Computed values

r2SCAN+rVV10 run on O2 adsorbed on bare Ir(111), coverage 0.98 per nm², intact (remark: this method missed its lab check) finished: adsorption energy (negative if bound) = -1.36 eV
r2SCAN+rVV10 run on BCl3 on the GaN(0001) surface with 3/4 ML OH and 1/4 ML H2O on the top Ga atoms, coverage 0.95 per nm², intact (remark: not checked against measurements; the slab has an unscreened polarization field; the surface is metastable, as it has a lower form; at best metastable, as a reacted form is lower in r2SCAN+rVV10; a bond of the surface opens) finished: adsorption energy (negative if bound) = -1.74 eV